Computed values

- A15 Ti3Ir (Pm-3n): rSCAN density of states within about 0.2 eV of the Fermi level 1.281 states/eV per atom
- NbSF2 (P4/mmm), -4.5% biaxial strain in the (001) plane, other dimensions held: MS2 density of states within about 0.2 eV of the Fermi level 0.382 states/eV per atom, mean Fermi velocity 5.764 10⁵ m/s, energy relative to the unstrained cell 81.04 meV/atom, mean in-plane stress, positive in tension -16.60 GPa
- hexagonal PdPtSi (P-62m), -1.5% biaxial strain in (0001), no Poisson relaxation: r²SCAN+SOC density of states within about 0.2 eV of the Fermi level 0.170 states/eV per atom, energy relative to the unstrained cell 10.62 meV/atom, mean in-plane stress, positive in tension -8.232 GPa
- monoclinic Au3IrPd2 (C2/m): DFT (PBEsol) density of states within about 0.2 eV of the Fermi level 0.939 states/eV per atom